First-principles data

Q: What does GFN1-xTB (tight binding) give for B5N4P in R3m ((0001) in-plane biaxial strain of -4.5%, no out-of-plane cell relaxation)?
A: The density of electronic states g(E) within roughly 0.2 eV on either side of the Fermi level is 0.103 states/eV per atom, the strain energy is 75.08 meV/atom and the avg. in-plane stress (+ = tension) is -39.78 GPa.

Task: estimate the PET-OMat-S (machine-learned potential) result for Al5Ta in P6322.
Answer: mean atomic volume 16.3 Å³/atom